r2SCAN meta-GGA predicts that intermetallic NiPtBi2 [P-3m1, No. 164] has a cell parameter a of 4.282 angstrom, a unit-cell parameter c of 5.335 angstrom, a theoretical density of 13.17 g/cm³, an average nearest-neighbor distance of 2.722 angstrom and an average nearest-neighbor distance around Ni (CN = 8) of 2.749 angstrom.

r2SCAN meta-GGA gives Zn13AgTi14O42 [R3] a cell parameter a of 13.49 angstrom and a unit-cell parameter c of 13.78 angstrom.